Formula & Space group & System & Method & Result & expt. \\
\hline
Al1 Ni1 O3 & R-3 & - & PET-OMat-S (machine-learned potential) & minimum optical phonon frequency ω_min at the Γ point (imaginary modes negative) 226.9 1/cm & - \\
As1 In1 S3 & Cmc21 & - & HSE06+D3(BJ) & minimum optical phonon frequency ω_min at the Γ point (imaginary modes negative) 35.12 1/cm & - \\
Heusler NbCo2Al & Fm-3m & applied [001]–[110] shear of +4.5% & PBEsol & minimum optical phonon frequency ω_min at the Γ point (imaginary modes negative) 198.7 1/cm & - \\
calcium metaniobate (CaNb2O6) & C2/m & +0.5% isotropic strain within the (001) plane & r²SCAN & minimum optical phonon frequency ω_min at the Γ point (imaginary modes negative) 140.1 1/cm; mean clamped-ion dielectric constant 3.959; direction-averaged n(0) 1.990 & CaNb2O6 (fersmite, Pbcn): refractive index = 2.07 (at 589 nm, least principal value, natural mineral, about 6 wt% rare-earth oxides and 2 wt% TiO2) \\